{"formula": "CsRb3Au4", "sg": "R-3m", "xc": "r²SCAN", "net magnetic moment [μB per atom]": 0.00}